Computed values

1. a free-standing (10-10) film of 13 cation layers cut from α (corundum, R-3c) Ga2O3, indexed on a 5.0 × 5.0 × 13.4 Å cell, bare: r2SCAN+rVV10 (remark: not checked against measurements) effective coordination number in cation layer 7 (counted from the surface, mean of both faces) 5.7
2. amorphous In-Ga oxide (In:Ga = 1:2), O atom (bonded to 1 In and 2 Ga; 2.34 Å from the defect) at an O vacancy holding one H (charge -1; as H on metal; the missing O was bonded to 2 In and 1 Ga; nearest metals In at 1.6 Å, Ga at 1.8 Å, In at 2.5 Å, Ga at 3.1 Å and Ga at 3.3 Å): r2SCAN (remark: not checked against measurements; a learned potential made the glass; metals trap two of the electrons, and in HSE06 such forms are almost never as stable as charge +1; without the cell's charged background, about 0.2 eV higher per unit of positive charge; with the core hole its sign may differ) initial-state O 1s binding-energy shift (relative to its element's mean in the defect-free film) -0.07 eV, initial-state O 1s binding-energy shift (relative to the same atom without the defect) -0.40 eV
3. indium zinc oxide (amorphous, 2 In per 1 Zn), In atom (bonded to 5 O; to 6 O without the defect; 2.54 Å from the defect) at interstitial H (charge -1; as H on metal; nearest metals In at 1.9 Å, In at 1.9 Å, In at 2.5 Å, In at 3.1 Å and In at 3.4 Å): LAK on r2SCAN geometries (remark: such values missed their lab check, which had only other elements; a learned potential made the glass; the structure isn't a minimum in HSE06; usually not the lowest form at this charge; includes a lasting rearrangement of the glass) quadrupole coupling C_Q of ¹¹⁵In -260 MHz
4. Mg3CdTe4 (space group P-43m), titanium substitutional on cadmium (TiCd), ordered alloy: DD-RSH-CAM distance from the Ti atom to its nearest neighbour, Te (charge +1) 2.74 Å, displacement of the Ti atom from the lattice site (charge +1) 0.01 Å, distance from the Ti atom to its nearest neighbour, Te (charge 0) 2.85 Å, displacement of the Ti atom from the lattice site (charge 0) 0.00 Å
5. β-phase Si3N4 (10-10) surface functionalized with NH2 at 4.5 groups/nm² and NH at 4.5 groups/nm², etch step (*N)Si(OH)3 + H2O(g) → *NH + Si(OH)4(g) (H2O breaking the last Si-N back bond; once the site has reacted with 2 H2O; the site also has a dative bond to *NH2), A_cell = 1.32 nm²: r2SCAN+rVV10 length of the new N-H bond in the product 1.02 Å
6. α-quartz silicon(IV) oxide, sulfur substitutional on oxygen next to a fluorine interstitial defect (S_O–F_i), charge 0, spin 1/2, about C1 symmetry, nucleus: O with 2 Si at 1.61 Å, 3.26 Å from the atom with the most spin: r2SCAN on HSE06 geometries (remark: in a test radical the isotropic part was over 25% off the all-electron value) isotropic ¹⁷O hyperfine coupling a -3.91 MHz, axial ¹⁷O hyperfine coupling b (A∥ = a + 2b) -1.24 MHz
7. 4H-carborundum (space group P63mc), nitrogen substitutional on carbon next to a sulfur substitutional on carbon (NC–SC), most favourable atomic arrangement for each defect charge: HSE06 (remark: not checked against measurements) transition level above valence band (+1/0) 3.02 eV, pressure coefficient of the transition level's height above the valence band (+1/0) 5 meV/GPa, pressure coefficient of the transition level's depth below the conduction band (+1/0) -2 meV/GPa
8. a-In–Ga–Zn–O with cation ratio In:Ga:Zn = 2:1:2, O atom (of a hydroxyl; neighbours In at 2.06 Å (which has 6 O), In at 2.12 Å (6 O); H at 0.999 Å; 1.0 Å from the defect) at interstitial H (charge -1; as a hydroxyl; nearest metals Zn at 2.6 Å, In at 2.6 Å, In at 2.9 Å, In at 2.9 Å and In at 3.0 Å): LAK ΔSCF on r2SCAN geometries (remark: a learned potential made the glass; it may ionize in a larger cell; metals trap two of the electrons, and in HSE06 such forms are almost never as stable as charge +1; without the cell's charged background, about 0.2 eV higher per unit of positive charge) core-level O 1s binding-energy shift (relative to its element's mean in the defect-free film) 0.21 eV
9. indium gallium oxide (amorphous, 2 In per 1 Ga), O atom (bonded to 2 In and 1 Ga; 3.09 Å from the defect) at interstitial H (charge -1; as H on metal; nearest metals In at 1.8 Å, In at 2.3 Å, Ga at 2.5 Å, In at 3.2 Å and Ga at 3.5 Å): LAK on r2SCAN geometries (remark: such values missed their lab check; a learned potential made the glass; usually not the lowest form at this charge) quadrupole coupling C_Q of ¹⁷O 4.47 MHz
10. Al,Ta-codoped polar orthorhombic HfO2 (Pca2₁) with 6.25% Al and 6.25% Ta on the cation sites, Hf28Al2Ta2O64 SQS supercell, one configuration, matched to the polar phase's (001) plane at 0% biaxial strain, own lowest-energy orientation: PBEsol (remark: not checked against measurements) energy relative to the polar Pca21 film 0.0 meV per formula unit
11. outward Cl diffusion at Al3Sc(111) (Al/Sc termination), 1.1 Cl/nm², subsurface (2.15–4.3 Å) → surface, most stable sites: r2SCAN+rVV10 on rescaled rev-vdW-DF2 geometries (remark: not checked against measurements; a host atom moved far off its site; the saddle leads to a state with a displaced host atom; not the effective barrier, as the route passes a lower minimum that would trap the atom) energy of the saddle point relative to the starting site (without zero-point energy) 0.14 eV
12. gas-phase abstraction Ru(cod)(CO)3 + H → Ru(cyclo[CH2CH2CHCHCH2CHCHCH])(CO)3 + H2, cod: 1,5-cyclooctadiene: transition-state theory with Eckart tunneling on PW6B95-D3(BJ)//ωB97X-D3(BJ) (remark: not checked against measurements) log10 of the rate constant in cm³ molecule⁻¹ s⁻¹ (100 °C, high-pressure limit) -11.4, log10 of the rate constant in cm³ molecule⁻¹ s⁻¹ (200 °C, high-pressure limit) -11.2, log10 of the rate constant in cm³ molecule⁻¹ s⁻¹ (300 °C, high-pressure limit) -11.1, log10 of the rate constant in cm³ molecule⁻¹ s⁻¹ (400 °C, high-pressure limit) -11.0
13. intermediate in the gas-phase ligand-exchange reaction TiH3I + BH3 → TiH4 + BH2I, S = 0, new bonds formed and old bonds not yet broken: ωB97X-D3(BJ) B-I distance (bond that the reaction forms) 2.26 Å, B-I Mayer bond order (bond that the reaction forms) 0.86
14. the gas-phase abstraction SiCl(CH3)3 + CF3 → SiCl(CH2)(CH3)2 + CHF3: ωB97M-V//ωB97X-D3(BJ) reaction enthalpy at 298 K -18.8 kJ/mol, Gibbs energy of reaction at 100 °C and 1 bar -23.5 kJ/mol, Gibbs energy of reaction at 200 °C and 1 bar -24.6 kJ/mol, Gibbs energy of reaction at 300 °C and 1 bar -25.7 kJ/mol, Gibbs energy of reaction at 400 °C and 1 bar -26.8 kJ/mol
15. interstitial Si near the interface of HfO2/SiO2 on Si(001), 2.6 Å into the amorphous SiO2 from interface 1, the upper (001) face of Si against SiO2, bonded to 2 O at charge +2, bonded to 1 O + 2 Si at charge -2: r2SCAN (remark: one site in one model; one charge is only metastable; includes a wider rearrangement of the stack; the defect moves or rebonds away from this site; not converged with the cell's size; the same calculation in HSE06 missed its lab check) transition level above valence band of Si (-1/-2) 0.98 eV
16. indium zinc oxide (amorphous, 1 In per 2 Zn), O atom (bonded to 1 In and 3 Zn at 1.91 to 2.40 Å), quenched structure 3, no defects: HSE06 on r2SCAN geometries (remark: such values missed their lab check; a learned potential made the glass) quadrupole coupling C_Q of ¹⁷O 3.23 MHz